Calculated properties

When Ru segregated at the Σ3 (111)[11̄0] symmetric tilt grain boundary in fcc Cu (substitutional solute on the Cu sublattice at the boundary plane, 0.66 nm²/solute) is calculated with r²SCAN (remark: this method missed its lab check), the solute segregation energy, referenced to a substitutional site in bulk Cu (negative values favour segregation) is 0.06 eV.